K4Nb3O8F2 (space group Cmmm), no spin
functional: r2SCAN meta-GGA
D_calc: 4.23 g/cm^3
crystal binding energy relative to isolated atoms: 5.61 eV atom⁻¹
total density of states (TDOS) at EF: 0.179 per eV per atom

Li2PdGe2 (space group I41/amd, no. 141)
functional: r2SCAN meta-GGA
D_calc: 5.57 g/cm^3
formation energy ΔEcp relative to the most competing phases: 26 meV/atom
crystal binding energy relative to isolated atoms: 3.44 eV atom⁻¹
total density of states (TDOS) at EF: 0.31 per eV per atom

LiSnN (space group R3m, no. 160)
functional: vdW-DF-cx
D_calc: 5.10 g/cm^3
formation energy ΔEcp relative to the most competing phases: 32 meV/atom

scheelite hafnium germanate
functional: r2SCAN meta-GGA
D_calc: 8.44 g/cm^3
formation energy ΔEcp relative to the most competing phases: -20 meV/atom
crystal binding energy relative to isolated atoms: 6.43 eV atom⁻¹

Si2O3S (space group C2, no. 5)
functional: rev-vdW-DF2
D_calc: 2.31 g/cm^3
formation energy ΔEcp relative to the most competing phases: 72 meV/atom

B2 TiCo (space group Pm-3m), no spin
functional: r2SCAN meta-GGA
D_calc: 6.90 g/cm^3
crystal binding energy relative to isolated atoms: 4.95 eV atom⁻¹
total density of states (TDOS) at EF: 1.41 per eV per atom

GaAl2CrO6 (space group Cm, no. 8)
functional: r²SCAN+U
D_calc: 4.54 g/cm^3

Li2Mn2Hg13O3 (space group Pm, no. 6)
functional: r2SCAN meta-GGA
D_calc: 10.69 g/cm^3
formation energy ΔEcp relative to the most competing phases: 41 meV/atom
crystal binding energy relative to isolated atoms: 1.85 eV atom⁻¹
total density of states (TDOS) at EF: 0.10 per eV per atom